First-principles data

| formula | space group | system | theory | remark | formation energy with Fermi level in mid gap [eV] |
|---|---|---|---|---|---|
| Tb$_3$ONSe$_2$ | C2/m | F replacing Se, 4i site, fractional coordinates 0.21, 0, 0.15, growth regime where this defect forms most readily | r²SCAN with HSE06 band edges | further charges may be stable | 0.16 |
| wolframite-type InTaO$_4$ | - | Mg replacing In, in the growth environment that most promotes this defect | r²SCAN with HSE06 band edges | - | 0.16 |
| Ba$_2$Si$_5$N$_8$ | Pmn2$_1$ | K replacing Ba, 2a position (0, 0.14, 0.37), optimal growth conditions for forming this defect | r²SCAN with HSE06 band edges | further charges may be stable | 0.14 |
| Ta$_2$O$_5$ | Cm | Ta self-interstitial, in the growth environment that most promotes this defect | r²SCAN with HSE06 band edges | - | -1.94 |
| Mg(NH3)2Cl2 | C2/m | Cl vacancy, in equilibrium with the phases into which the crystal would decompose | r²SCAN+rVV10 with HSE06 band edges | The perfect crystal gains by a distortion that a defect or a carrier set off in another calculation, so it is probably unstable at 0 K, and these numbers are for the undistorted form | 0.68 |
| TmOI | P4/nmm | Eu replacing Tm, in the growth environment that most promotes this defect | r²SCAN+rVV10 with HSE06 band edges | - | 0.61 |
| β-Ga2O3 | C2/m | Nb on Ga's site, site 4i at 0.34 0 0.19, in the growth that favours it most | r²SCAN with HSE06 band edges | further charges may be stable | -1.30 |
| triclinic Mg$_2$V$_2$O$_7$ | - | Mo replacing vanadium, 2i site, fractional coordinates 0.46, 0.15, 0.36, growth regime where this defect forms most readily | r²SCAN with HSE06 band edges | further charges may be stable | -0.55 |
| stannite-type Cu$_2$HgSnS$_4$ | - | Gd replacing Hg, in the growth environment that most promotes this defect | r²SCAN with HSE06 band edges | further charges may be stable | 1.07 |
| cubic HfV$_2$O$_7$ | Pa$\bar{3}$ | Mo replacing vanadium, in the growth environment that most promotes this defect | r²SCAN with HSE06 band edges | further charges may be stable | -0.73 |
| Sr$_6$TiO$_8$ | Fm$\bar{3}$m | Co replacing Ti, in the growth environment that most promotes this defect | r²SCAN with HSE06 band edges | further charges may be stable | 0.57 |
| ordered Hf$_{0.75}$Zr$_{0.25}$O$_2$ | I$\bar{4}$2m | Al replacing Hf, 2a position (0, 0, 0), optimal growth conditions for forming this defect | r²SCAN with HSE06 band edges | - | 0.21 |
| Ca$_2$PdO$_4$ | Pbam | La replacing Ca, in equilibrium with the host's decomposition products | r²SCAN with HSE06 band edges | further charges may be stable | 0.57 |
| La$_2$(SeO$_3$)$_3$ | Pnma | Ca replacing La, in the growth environment that most promotes this defect | r²SCAN with HSE06 band edges | - | -0.06 |
| AgAsTeO$_6$ | P$\bar{3}$1c | As-on-Te antisite, in equilibrium with the host's decomposition products | r²SCAN with HSE06 band edges | further charges may be stable | 0.55 |
| SrSF | Cmce | O replacing F, in the growth environment that most promotes this defect | r²SCAN with HSE06 band edges | further charges may be stable | 0.04 |
| LiGeBO$_4$ | I$\bar{4}$ | Ge-on-B antisite, in the growth environment that most promotes this defect | r²SCAN with HSE06 band edges | - | 0.71 |
| AgAlGe$_2$O$_6$ | C2/c | Ga replacing Ge, in equilibrium with the host's decomposition products | r²SCAN with HSE06 band edges | further charges may be stable | 0.56 |
| ordered Mg$_{0.25}$Zn$_{0.75}$O | Pmn2$_1$ | interstitial H atom, in the growth environment that most promotes this defect | r²SCAN with HSE06 band edges | - | 0.59 |
| scheelite-type KTcO$_4$ | - | W replacing Tc, in the growth environment that most promotes this defect | r²SCAN with HSE06 band edges | further charges may be stable | 1.62 |
| orthorhombic Y2W3O12 | Pbcn | Nb on W's site, site 8d at 0.14 0.11 0.38, in the growth that favours it most | r²SCAN with HSE06 band edges | - | 1.77 |
| Ca$_3$HfZr$_2$N$_6$ | C2/m | Nb replacing Hf, in the growth environment that most promotes this defect | r²SCAN with HSE06 band edges | further charges may be stable | -0.73 |
| Au$_2$O(SeO$_3$)$_2$ | Pba2 | Gd replacing Au, in equilibrium with the host's decomposition products | r²SCAN+rVV10 with HSE06 band edges | further charges may be stable | 1.76 |
| tetragonal zircon BiVO$_4$ | - | vanadium self-interstitial, in the growth environment that most promotes this defect | r²SCAN with HSE06 band edges | further charges may be stable | -0.14 |
| anatase (TiO$_2$) | - | Si replacing Ti, in the growth environment that most promotes this defect | r²SCAN with HSE06 band edges | - | 1.05 |
| BiSnSbO$_6$ | P312 | Sn-on-Sb antisite, in the growth environment that most promotes this defect | r²SCAN with HSE06 band edges | - | 0.12 |
| K$_4$SnO$_4$ | P$\bar{1}$ | Al replacing Sn, in the growth environment that most promotes this defect | r²SCAN with HSE06 band edges | - | 0.33 |
| sanmartinite (ZnWO$_4$) | - | Al replacing Zn, in the growth environment that most promotes this defect | r²SCAN with HSE06 band edges | further charges may be stable | -0.68 |
| AgInW$_2$O$_8$ | P2/c | Nb replacing W, in the growth environment that most promotes this defect | r²SCAN with HSE06 band edges | further charges may be stable | 0.54 |
| La$_6$WO$_{12}$ | R$\bar{3}$ | Gd replacing La, in the growth environment that most promotes this defect | r²SCAN with HSE06 band edges | further charges may be stable | 0.15 |
| K$_3$P$_6$N$_{11}$ | P4$_1$32 | Ba replacing K, 8c position, (x, y, z) = (0.75, 0.75, 0.75), μ$_i$ fixed by equilibrium with the crystal's decomposition products | r²SCAN with HSE06 band edges | - | 0.26 |
| gamma-Sn$_3$N$_4$ | - | S replacing N, in equilibrium with the host's decomposition products | r²SCAN with HSE06 band edges | further charges may be stable | 0.62 |